Calculated properties

formula, system, functional, remark, z (mid-plane of the sheet = 0) [Å]
isolated Zr atom on substrate-free single-layer h-BN with a 21.8° misorientation tilt boundary of pentagons and heptagons having homonuclear N-N bonds, where it lands from below, r2SCAN+rVV10, this method missed its lab check, -2.22